DFT results

## gaseous Ru(CO)2(N2)⁻, doublet, anion of: dicarbonyl(dinitrogen)ruthenium
ωB97X-D3(BJ) results
Hirshfeld spin population on the dinitrogen ligand: 0.32